[r2SCAN's bands fitted to HSE06's (with spin-orbit coupling)] molybdenum sulfoselenide (P3̄m1), temperature: 300, bands: hse06, carriers: holes, doping: 19: HSE06+SOC band gap of the bands used = 1.00 eV